Calculated properties

Q: What does r²SCAN give for Ga-doped monoclinic ZrO2 (P21/c) with Ga on 6.25% of cation sites and charge-compensating vacancies on 1.56% of O sites (relaxed lattice parameters and positions (zero stress), one Zr30Ga2O63 SQS, no configurational averaging) (remark: not checked against measurements)?
A: The shortest edge of the pseudocubic cell is 5.156 Å, the middle edge of the pseudocubic cell is 5.186 Å and the longest edge of the pseudocubic cell is 5.343 Å.